First-principles data

r2SCAN predicts that Mg4Cd4S2AsTe5 [P2] (middle dopant pair) has a d_min(As–As) of 6.332 Å.